Simulation summary

1. Ni2 O4 Sr1 (P2_1/m): r²SCAN+U single-crystal elastic constant C44 24.5 GPa, single-crystal elastic constant C55 77.2 GPa, single-crystal elastic constant C66 40.6 GPa, single-crystal elastic constant C15 4.2 GPa, single-crystal elastic constant C25 -7.3 GPa, single-crystal elastic constant C35 -0.7 GPa
2. Nb2 Pd1 Rh9 (P4/mmm): r2SCAN Nb–Rh nearest-neighbor distance 2.68 Å, dNN(Rh–Rh) 2.71 Å, Rh–Pd nearest-neighbor distance 2.73 Å
3. Mn1 Pd6 Sb2 (C2/m): r2SCAN density of states at the Fermi energy including spin-orbit interaction 0.41 per eV per atom
4. Cu2 Fe3 O24 P6 Ti1 (P1): r²SCAN+U mean atomic volume 11.9 Å³/atom
5. Cu1 Mn1 Rh6 (P4/mmm): r2SCAN Bader volume averaged over Mn sites 9.7 Å^3, Bader volume averaged over Rh sites 14.6 Å^3, Bader volume averaged over Cu sites 10.4 Å^3
6. Cs4Rb3NaBr8 (R-3m): r²SCAN+rVV10 electron effective mass m* 0.39 m0
7. HfCoZn (P-62m): r2SCAN ΔHf -0.25 eV atom⁻¹
8. La2YAlC (P4/mmm): r2SCAN g(EF) 0.42 per eV per atom